Computed values

Experimentally, ZnTe (F-43m) has a Debye temperature of 220 K. Calculations on ZnTe (P6222) with BLYP+D3(BJ) yield a θD^el of 256.0 K.
With GGA-PBEsol, we obtain for Sn₅GeSi₂ (Cm) a density of states within about 0.2 eV of the Fermi energy of 0.034 states/eV per atom.
Calculations on Zn₂Mg₃O₅ (I4/mmm) with GGA-PBEsol yield a formation enthalpy of -2.22 eV/atom.
With GGA-PBE, we obtain for shandite-type SnInCo₃S₂ a calculated lowest direct bandgap of 0.403 eV.
With PET-OMAD-S (machine-learned potential), we obtain for Cd₇S₆Se (R3m) an elastic stiffness constant C44 of 13.78 GPa.
Calculations on SnSi₃C₄ (P4̄3m) (under uniaxial strain of -1.2% in the [111] direction) with GGA-PBEsol yield a minimum optical phonon frequency ω_min at the Γ point (imaginary modes negative) of 216.9 cm-1, a one-third of the trace of the high-frequency dielectric tensor of 8.012 and a mean long-wavelength refractive index of 2.830.
With GGA-PBE, we obtain for Pd₂CoRuSi₈ (P2/m) (P = 2.5 GPa) an average volume per atom of 14.8 Å³/atom.
Experiment gives Ba2CoMoO6 (Fm-3m) a = 8.086 Å. With GGA-PBE, we obtain for Ba2CoMoO6 (Fm-3m) (remark: not the ground state) a theoretical density of 6.544 g cm⁻³, a ⟨dNN⟩ of 2.148 angstrom, a lattice parameter along the a axis of 8.110 angstrom and an average distance from the Co site to its 6 nearest neighbors of 2.107 angstrom.